Simulation summary

| formula | symmetry | system | theory | remark | result |
|---|---|---|---|---|---|
| OH-terminated α-cristobalite SiO₂(101) (single silanols, 4.9 nm⁻²) | - | ordered monolayer of the aminosilane C15H36N2Si (O-H* + R-SiMe2(NMe2) → O-SiMe2R* + HNMe2, R = 11-aminoundecyl), 2.45 molecules per nm², 2 per cell | rev-vdW-DF2 | this kind of calculation missed its lab check | height of the monolayer's topmost atom above that of the uncoated surface, excluding hydrogen atoms 9.0 Å |
| diamond-cubic Ge | - | interstitial B, with the pure elements as reservoirs | HSE06 | an unsure finite-size correction; a lower state may be missing; not checked against measurements | formation energy (charge -1, Fermi level at VBM) 4.79 eV |
| bixbyite In2O3 | Ia-3 | vacancy of O next to a vacancy of O, in its lowest form at each charge | DD-r2SCAN | the pair may not be bound; not checked against measurements | relaxation volume at charge +4, Fermi level at the top of the valence band 9.8 Å3; relaxation volume in charge state +4 with the Fermi level at the conduction band minimum 32.6 Å3; min. slope of formation energy vs. (001) biaxial tensile strain across orientational variants of the defect, q = +4, EF = VBM -119 meV/%; maximum dE_f/dε over defect orientations for biaxial tensile strain in the (001) plane, q = +4, EF at the VBM -107 meV/%; minimum ∂E_form/∂ε over orientations, uniaxial tension along [110] with lateral relaxation, charge state +4, Fermi level at Ev -84 meV/%; maximum strain derivative of the defect formation energy over orientations, uniaxial tension along [110], charge state +4, Fermi level at the VBM 2 meV/% |
| tetragonal Hf₂Si | I4/mcm | Hf-on-Si antisite | r2SCAN + dilute-defect thermodynamics | not checked against measurements | apparent activation energy of defect formation at 300 °C in the perfectly stoichiometric compound 3.92 eV; apparent activation energy of defect formation at 300 °C for a 0.2 at.% Hf excess -0.01 eV; apparent activation energy of defect formation at 300 °C for a 0.2 at.% Si excess 6.62 eV |
| formation of SiI₂* and Me-amd* from SiI₂N(C(CH₃)(NCH₃))(CH₃)* on the Si-terminated (011) facet of RhSi in the MnP structure (indexed with b < a < c) | - | Me-amd: N,N'-dimethylacetamidinate | RPBE//rev-vdW-DF2 | - | Ea from the adsorbed reactant 0.53 eV |
| isolated Ru adatom on a pseudomorphic Ta monolayer on Mo(110) | - | - | PBEsol | not checked against measurements; the added element's arrangement is assumed | ΔE_hop, easy direction 0.721 eV |
| V_O near the a-HfO₂/a-In₂O₃ interface | - | 2.0 Å into the amorphous HfO2 from interface 1, total charge +2, reaction: H in the O vacancy + H on a nearby anion → the vacancy + H2 | r2SCAN + transition-state theory with a kT/h prefactor | one path at one site in one model; the H2 is bound to the site; not checked against measurements | decadic logarithm of the forward rate constant in 1/s, corrected for zero-point energy, at 125 °C 3.0; decadic logarithm of the forward rate constant in 1/s, corrected for zero-point energy, at 400 °C 7.3 |
| Si dangling bond (backed by two Si and one O) with P in place of the Si near the interface of HfO2 on Si(001) | - | 0.5 Å into the Si from interface 1, the upper (001) face of Si against HfO2 | HSE06 | one site in one model; not checked against measurements | passivation reaction energy (negative if exothermic) exchanging atoms with black P and Si (Fermi level at mid-gap of Si) -0.31 eV |
| cubic Al₃Sc | Pm-3m | Cu diffusion via vacancies, on Al's site, paired with a vacancy of Al, rich limits set by the pure elements or spontaneous vacancies, ignoring other compounds | PBEsol on r2SCAN geometries | the same calculation in r2SCAN missed its lab check; diffusion in real samples may be far faster | activation energy of diffusion with equilibrium vacancies, Al-rich 2.76 eV; activation energy of diffusion with equilibrium vacancies, Sc-rich 2.13 eV |
| Ru_i in amorphous Zr₂Al₂O₇ | - | charge +2, mean over cells' lowest sites | r2SCAN | a learned potential made the glass | Bader partial charge of ruthenium 1.05 e; total spin magnetic moment 0 μ_B |
| PdSi | Pnma | randomly placed Si atoms on Pd sites, 6.2 per 100 lattice sites, or 12% of the Pd sites | PBEsol | a cell changed shape, which a film might not allow | typical dNN(Pd–Pd) 2.81 Å; typical distance d(Pd–Si) to the closest Si atom 2.43 Å; typical dNN(Si–Si) 2.56 Å |
| hydroxyl-terminated α-Al₂O₃(0001) at a bridging OH coverage of 15.3 nm⁻² | - | C atom (in C2H7OSi; bonded to 3 H and Si; one of 2 alike) of the adsorbed product of the step O-SiMe2(NMe2)* + H2O → O-SiMe2(OH)* + HNMe2 (earlier: SiMe2(NMe2)2 binds at O-H and loses NMe2 as HNMe2), coverage 0.73 per nm² | PBEsol ΔSCF on r2SCAN+rVV10 geometries | not checked against measurements; the product may have lower forms | C 1s core-electron binding energy shift (ΔCEBE) from C with 3 H and one Si as bonded neighbors in an isolated Me2Si(NMe2)2 molecule -1.16 eV |
| zinc-blende GeSi | F-43m | Ca substituting for Ge, ordered model, charge -2, Ca relaxed off the site, no free-carrier scattering, 1e20 defects/cm³ | HSE06 (partly with r2SCAN force constants) + T-matrix and Boltzmann transport | the same calculation in r2SCAN missed its lab check on dopants that give free carriers; from a small supercell, whose images affect the defect strongly; the real, disordered material conducts heat much less well | average phonon-defect scattering rate at 0.5 THz due to the mass difference only 0.0019 ns⁻¹; average phonon-defect scattering rate at 1 THz due to the mass difference only 0.031 ns⁻¹; average phonon-defect scattering rate at 1.5 THz due to the mass difference only 0.17 ns⁻¹; average phonon-defect scattering rate at 2 THz due to the mass difference only 0.63 ns⁻¹; average phonon-defect scattering rate at 3 THz due to the mass difference only 6.9 ns⁻¹; average phonon-defect scattering rate at 4 THz due to the mass difference only 25 ns⁻¹ |
| short-circuited Pt(001)/PbTiO₃(001)/Pt(001) capacitor with a tetragonal P4mm film | - | 25 cation planes thick, ending in PbO, fcc Pt strained to fit the film, abrupt single-domain model | r2SCAN+rVV10 | not checked against measurements | Pz(film center)/Pz(bulk) 98 % |
| low-density amorphous InGaZnO₄ (4.75 g/cm³) | - | Zn atom (bonded to 4 O at 1.90 to 2.03 Å), defect-free, quenched sample 2 | LAK on r2SCAN geometries | such values missed their lab check; a learned potential made the glass | ⁶⁷Zn quadrupolar coupling constant C_Q 20.0 MHz |
| Mg on Ta's site in amorphous Ta36Si14N50 | - | mean over sites | RPBE on r2SCAN geometries | not checked against measurements; a learned potential made the glass; only 1 site gave a value | energy of substitution with Mg and Ta chemical potentials taken from the bulk elements -0.09 eV |
| O interstitial in amorphous In-Ga-Zn-O (In:Ga:Zn = 1:4:1) | - | at a site where it rests at charge 0 as a peroxide ion, with O bonded to Ga at 1.95 Å, Ga at 2.09 Å, and O bonded to Ga at 1.92 Å, Ga at 1.96 Å, Fermi level at the conduction band minimum, against ½O2 | HISS | a learned potential made the glass; not checked against measurements, and a related check on crystals missed; a single hole may be bound too weakly; one site in one model | formation energy in charge state -1 -0.65 eV |
| CH₃C(N)NC/CoAl(110) with mixed Al/Co termination | - | - | rev-vdW-DF2 | this method missed its lab check; the program warned about an electronic state | ΔEf (vs. CH₄(g), NH₃(g), H₂(g)) 3.23 eV |
| one In adatom on free-standing monolayer 1H-MoS₂ with one Mo replaced by Re | - | - | r2SCAN+rVV10 | not checked against measurements | cross-layer diffusion barrier starting at the landing site 5.87 eV |
| diamond cubic Si | Fd-3m | Sb on Si's site next to a vacancy of Si, net spin 0 μB at charge +1 and 1 μB at charge 0 | DD-r2SCAN | the spin is unsure | ε(+/0) − Ev 0.16 eV; Ec − ε(+/0) 0.99 eV |
| reactant complex (RC) for the ligand-exchange reaction MoCl₄ + AlH(CH₃)₂ → MoHCl₃ + Al(CH₃)₂Cl in the gas phase | - | triplet | ωB97X-D3(BJ) | - | fragment spin population of reactant 1 1.93 |
| Ti₂GeC MAX phase | - | r2SCAN structure | PBEsol | - | Fermi velocity averaged over the Fermi surface 5.32 ×10⁵ m/s |
| 4H-SiC(0001), with one H on each top Si atom | - | etch step F2(g) → F (on the site's neighbour H) + F (on the site's own Si), with the surface's Si-H parted, which frees HF (the first reaction of F2 near the Si-C back bond of (*C)3SiH), 0.98 nm² cell | r2SCAN+rVV10 | this method missed its lab check on barriers; another bond may react more easily; no saddle was found; on the hexagonally stacked one of this polytype's two terraces | activation energy relative to the start of the reaction path 0.00 eV |
| C substituting for one Al atom at a depth of 2.1 Å in Al/Ru-terminated RuAl(110) | - | C relaxes off the site | rev-vdW-DF2 | metastable, as a structure with a displaced host atom lies lower | Δz of C from the topmost clean-surface atoms (positive outward) -2.11 Å; distance of C from the ideal lattice position 1.13 Å; minimum C–Ru interatomic distance 1.94 Å; minimum C–Al interatomic distance 2.12 Å; net charge on carbon (Bader partitioning) -0.84 e; maximum host-atom displacement 0.50 Å |
| Co | Fm-3m | free-standing 1.21 nm thick (100) film, 7 atomic layers, 300 K, current along [011] | RPBE on rescaled PBEsol geometries | not checked against measurements | ballistic Landauer conductance per width 21.0 G₀/nm; area-specific ballistic conductance G_bal/A 1.31 ×10¹⁵ S/m²; (G_bal/A)/(G_bal/A)_bulk 0.820; σ/σ_bulk (same constant τ) 0.868; majority-spin fraction of the ballistic conductance 42 % |
| amorphous indium zinc oxide with an atomic In:Zn ratio of 1:2 | - | O atom (neighbours Zn at 1.94 Å (which has 4 O), Zn at 1.97 Å (3 O), Zn at 2.07 Å (4 O), Zn at 2.17 Å (5 O); 2.73 Å from the defect) at an O vacancy (charge +2; the missing O was bonded to 1 In and 3 Zn; nearest metals Zn at 2.0 Å, Zn at 2.2 Å, In at 2.4 Å, Zn at 2.7 Å and Zn at 3.3 Å) | HSE06 ΔSCF on r2SCAN geometries | not checked against measurements; a learned potential made the glass; includes a lasting rearrangement of the glass; without the cell's charged background, about 0.2 eV higher per unit of positive charge | O 1s chemical shift in binding energy, referenced to the average of all O sites in the defect-free film 0.11 eV |
| AlN(0001) with OH (θ = 3/4) and H₂O (θ = 1/4) coadsorbed on separate top-layer Al atoms | - | reacted HfCl4 (split into Cl3Hf (on O) and Cl (with no bond to the surface)), coverage 1.00 per nm² | r2SCAN on r2SCAN+rVV10 geometries | the slab has an unscreened polarization field; the surface is metastable, as it has a lower form; other products may be lower | adsorption-induced vacuum level shift ΔE_vac (relative to the surface without adsorbate) 1.79 eV |
| a-In–Ga–Zn–O with cation ratio In:Ga:Zn = 1:2:1 | - | O atom (bonded to 2 In and 2 Ga; 2.93 Å from the defect) at interstitial H (charge -1; as H on metal; nearest metals In at 1.8 Å, Ga at 2.2 Å, Ga at 2.7 Å, Zn at 3.1 Å and In at 3.1 Å) | HSE06 on r2SCAN geometries | such values missed their lab check; a learned potential made the glass; usually not the lowest form at this charge | electric quadrupole coupling constant C_Q of the O-17 nucleus -2.33 MHz |
| antipolar orthorhombic (Pbca) Hf0.5Zr0.5O2 with Gd on 12.5% of the cation sites and Nb on 12.5% of the cation sites | - | stress-free, one quasi-random Hf12Zr12Gd4Nb4O64 cell | HSE06 on r2SCAN+rVV10 geometries | not checked against measurements; 4f levels left out | highest occupied state relative to that of the ferroelectric Pca2_1 phase (anion alignment) -0.01 eV; ΔE_CBM vs polar Pca21 phase (anion alignment) -0.17 eV |
| orthorhombic Sc₃Ni₂Si₃ | Cmcm | r2SCAN structure, axes a < b < c | PBEsol + Boltzmann transport with a constant mean free path | the same calculation in r2SCAN missed its lab check | ordinary low-field Hall coefficient RH for B ∥ a at 295 K (negative for electrons) -2.33 ×10⁻¹⁰ m³/C; 295 K ordinary Hall coeff. (low field, B along b, − for electrons, + for holes) 5.26 ×10⁻¹⁰ m³/C; low-field ordinary Hall coefficient RH at 295 K for B ∥ c 7.64 ×10⁻¹⁰ m³/C; ordinary Hall coefficient R0 in the weak-field limit at 295 K, averaged over directions (negative for electron-like carriers) 3.52 ×10⁻¹⁰ m³/C |
| Ce-doped antipolar orthorhombic Pbca Hf₀.₅Zr₀.₅O₂ with 6.25% of the cation sites occupied by Ce | - | stress-free, one quasi-random Hf15Zr15Ce2O64 cell | PBEsol | not checked against measurements | total energy difference with respect to the polar Pca2_1 polymorph -9.8 meV per formula unit |
| β-Si3N4(0001) with 6.0 Cl and 6.0 NH per nm² | - | band of the N-H stretch of weakly hydrogen-bonded NH bonded to two Si (9 modes per cell), 1.5 nm² cell | PBEsol | - | mean length of the bonds involved in the stretch 1.025 Å |